{"compound": "tetragonal La₂YCBi", "space_group": "P4/mmm", "method": "r2SCAN+rVV10", "plasma frequency [eV]": 4.20, "rms Fermi velocity [×10⁵ m/s]": 5.28, "resistivity times mean free path [×10⁻¹⁶ Ω m²]": 15.0, "lowest plasma frequency [eV]": 4.11, "highest plasma frequency [eV]": 4.37, "resistivity times mean free path along best axis [×10⁻¹⁶ Ω m²]": 13.2}
{"compound": "MnFe(PO4)2", "space_group": "Pmn21", "method": "r2SCAN+U", "formation energy [eV per atom]": -2.26}
{"compound": "monoclinic C₈H₈BF₂LiN₂O₄", "space_group": "P2₁/m", "method": "r2SCAN+rVV10", "mean Bader charge (F) [e]": -0.87}
{"compound": "Ti5CoNi4", "space_group": "P4/mmm", "method": "r²SCAN", "mean Bader charge (Ti) [e]": 1.31, "mean Bader charge (Co) [e]": -1.26, "mean Bader charge (Ni) [e]": -1.32}
{"compound": "monoclinic Ce₈TiS₁₇", "space_group": "C2/m", "method": "r²SCAN", "field gradient Vzz (Ti) [×10²¹ V/m²]": -1.79, "field gradient's asymmetry (Ti)": 0.58, "quadrupole coupling size (Ti) [MHz]": 10.7, "highest NQR line (Ti) [MHz]": 2.21}
{"compound": "monoclinic LiIn₂PaSe₄", "space_group": "P2/m", "method": "r2SCAN+rVV10", "electrons per atom (filled shells, In 5s)": 1.8, "band centre from the valence band top (filled shells, In 5s) [eV]": -3.29, "electrons per atom (filled shells, In 5p)": 1.0, "electrons per atom (filled shells, Pa 6d)": 2.8, "electrons per atom (filled shells, Pa 5f)": 1.6, "band centre from the valence band top (filled shells, Pa 5f) [eV]": -1.73}
{"compound": "trigonal LaZrPd₂Sb₂", "space_group": "P-3m1", "method": "r²SCAN", "calculated band gap with spin-orbit coupling [eV]": 0.00}
{"compound": "monoclinic Na₃Er₂BiTe₆", "space_group": "C2/m", "method": "r2SCAN+rVV10", "hole mass (at 7° from a) [m_e]": 0.87, "hole mass (along b) [m_e]": 1.1, "hole mass (at 7° from the normal to the ab plane) [m_e]": 2.8}
{"compound": "Co2Ti3Sb(PO4)6", "space_group": "P1", "method": "r2SCAN+U", "elastic constant (C45) [GPa]": -6.7, "elastic constant (C46) [GPa]": 3.9, "elastic constant (C56) [GPa]": 6.6}
{"compound": "monoclinic MgHF₃", "space_group": "P2₁/m", "method": "r2SCAN+rVV10", "electron effective mass [electron masses]": 0.56}
{"compound": "monoclinic Ca₃Ir₄Ga₇", "space_group": "C2/m", "method": "r²SCAN", "nearest neighbours (Ir–Ga) [Å]": 2.48, "nearest neighbours (Ca–Ga) [Å]": 2.98, "nearest neighbours (Ca–Ir) [Å]": 3.01}
{"compound": "triclinic Ni₂HTeO₆", "space_group": "P1", "method": "r2SCAN+U", "distance to the next valence band of its spin [eV]": 0.32}
{"compound": "orthorhombic Nb₂Ni₃B₂", "space_group": "Cmmm", "method": "r²SCAN", "colour CIELAB (L*)": 80, "colour CIELAB (a*)": 0.00, "colour CIELAB (b*)": 3, "colour CIELAB (C*)": 3}
{"compound": "orthorhombic Au₄In", "space_group": "Imma", "method": "r²SCAN", "states at the Fermi level per eV per atom of its element (Au 5d)": 0.078, "states at the Fermi level per eV per atom of its element (In 5s)": 0.13, "states at the Fermi level per eV per atom of its element (In 5p)": 0.39}
{"compound": "orthorhombic Mg₃Zn₂In", "space_group": "Cmmm", "method": "r²SCAN", "formation energy [eV per atom]": -0.06}
{"compound": "rhombohedral Pd₆Cu₃Ag₂", "space_group": "R-3m", "method": "r²SCAN", "permittivity at 633 nm (ε1)": -10, "permittivity at 633 nm (ε2)": 17}
{"compound": "tetragonal LaCoZnGa₂", "space_group": "P4/mmm", "method": "r²SCAN", "resistivity times mean free path along worst axis [×10⁻¹⁶ Ω m²]": 163}
{"compound": "tetragonal CrCuAu₆", "space_group": "P4/mmm", "method": "r²SCAN", "sizes of spin moments (with spin-orbit coupling, Cr) [μB]": 3.85, "net spin moment (with spin-orbit coupling) [μB per formula unit]": 4.44}
{"compound": "La2MgPd3Zn4", "space_group": "P-4m2", "method": "r²SCAN", "formation energy [eV per atom]": -0.58}
{"compound": "tetragonal ScTaRu", "space_group": "I4/mmm", "method": "r²SCAN", "states at the Fermi level per eV per atom of its element (Sc 3d)": 0.85, "states at the Fermi level per eV per atom of its element (Ta 5d)": 0.49, "states at the Fermi level per eV per atom of its element (Ru 4d)": 0.32}
{"compound": "trigonal Ba₂Mg₁₂Ge₇", "space_group": "P-3", "method": "r²SCAN", "gap slope with pressure [meV/GPa]": -1.2, "calculated gap slope with log volume [eV]": 0.06, "calculated least direct gap slope with log volume [eV]": 0.59, "hydrostatic bulk modulus [GPa]": 50.6}
{"compound": "tetragonal HfPd₅Al", "space_group": "P4/mmm", "method": "r²SCAN", "unscreened plasma energy of free electrons [eV]": 4.19, "least unscreened plasma energy over polarisations [eV]": 3.66, "interband onset [eV]": 0.57, "sunlight absorbed by an opaque piece [%]": 48, "daylight through a 10 nm film [%]": 12, "width of hyperbolic range [eV]": 0.00}
{"compound": "Gd3NbO4S3", "space_group": "Pna21", "method": "r²SCAN", "electron mass (along b) [m_e]": 16, "electron mass (along c) [m_e]": 17, "electron mass (along a) [m_e]": 18}
{"compound": "orthorhombic ScNiCu", "space_group": "Cmcm", "method": "r²SCAN", "interband ε2 (0.5 eV)": 90, "interband ε2 (0.75 eV)": 40, "interband ε2 (1 eV)": 24, "interband ε2 (1.25 eV)": 22, "interband ε2 (1.5 eV)": 24, "interband ε2 (2 eV)": 19}